Si, Te–B defect pair (Te_{Si}–B_{Si}), charge +1, C3v symmetry, atom: the defect's B, with 3 Si and 1 Te as neighbours | DFT-r2SCAN | single-atom (Einstein) wavenumber (stiffest axis, with all other atoms held) 587 cm-1 | single-atom (Einstein) wavenumber (middle axis, with all other atoms held) 582 cm-1 | single-atom (Einstein) wavenumber (softest axis, with all other atoms held) 394 cm-1
4H-CSi, interstitial F atom (F_{i}), 4H polytype, charge -1, C3v symmetry, atom: the defect's F, with 3 Si and 6 C as neighbours | DFT-r2SCAN (remark: further local modes may be missing) | single-atom (Einstein) wavenumber (stiffest axis, with all other atoms held) 491 cm-1 | single-atom (Einstein) wavenumber (middle axis, with all other atoms held) 487 cm-1 | single-atom (Einstein) wavenumber (softest axis, with all other atoms held) 461 cm-1
monoclinic HfO2 (P21/c), C on O's site next to Lu on Hf's site, charge +3, at a 3-fold site of O, C1 symmetry, atom: the defect's C, with 2 O and 2 Hf as neighbours | DFT-r2SCAN (remark: the structure may be metastable in r2SCAN) | single-atom (Einstein) wavenumber (stiffest axis, with all other atoms held) 1071 cm-1 | single-atom (Einstein) wavenumber (middle axis, with all other atoms held) 972 cm-1 | single-atom (Einstein) wavenumber (softest axis, with all other atoms held) 517 cm-1
beta-N4Si3, H–B defect pair (H_{i}–B_{Si}), charge 0, C1 symmetry, atom: the defect's H, with 1 N as neighbours | DFT-r2SCAN | single-atom (Einstein) wavenumber (stiffest axis, with all other atoms held) 3413 cm-1 | single-atom (Einstein) wavenumber (middle axis, with all other atoms held) 1141 cm-1 | single-atom (Einstein) wavenumber (softest axis, with all other atoms held) 520 cm-1
alpha-quartz SiO2 (P3221), C on O's site next to N on O's site, charge +1, C1 symmetry, atom: the defect's C, with 1 N and 2 Si as neighbours | DFT-r2SCAN | single-atom (Einstein) wavenumber (stiffest axis, with all other atoms held) 1085 cm-1 | single-atom (Einstein) wavenumber (middle axis, with all other atoms held) 793 cm-1 | single-atom (Einstein) wavenumber (softest axis, with all other atoms held) 544 cm-1
GaN, H–Sn defect pair (H_{i}–Sn_{Ga}), charge 0, Cs symmetry, atom: the defect's H, with 1 Sn and 2 Ga as neighbours | DFT-r2SCAN | single-atom (Einstein) wavenumber (stiffest axis, with all other atoms held) 1703 cm-1 | single-atom (Einstein) wavenumber (middle axis, with all other atoms held) 1275 cm-1 | single-atom (Einstein) wavenumber (softest axis, with all other atoms held) 1154 cm-1